antipolar orthorhombic (Pbca) Hf0.5Zr0.5O2 with Sr on 3.12% of the cation sites and compensating vacancies on 1.56% of the O sites, clamped to the polar phase's (111) plane at 0% biaxial strain, in its own lowest orientation, one quasi-random Zr16Hf15SrO63 cell / r²SCAN+rVV10 / mean atomic charge of Sr from Bader analysis: 1.60 e / mean atomic charge of Hf from Bader analysis: 2.73 e / mean atomic charge of Zr from Bader analysis: 2.69 e / mean atomic charge of O from Bader analysis: -1.36 e